DFT (PBE) run on ordered Zn0.75Cd0.25S in P-43m, No. 215 finished: elastic-constant Debye temperature T_D = 309.2 K
CHGNet 0.3.0 (machine-learned potential) run on ordered Mo0.75W0.25O3 in Im-3m, No. 229 finished: elastic-constant Debye temperature T_D = 618.9 K
DFT (PBEsol) run on WTiO4 in Pmn21 finished: elastic-constant Debye temperature T_D = 585.2 K
MACE-MPA-0 (machine-learned potential) run on Zr4CN3 in Pm-3m, No. 221 finished: elastic-constant Debye temperature T_D = 674.2 K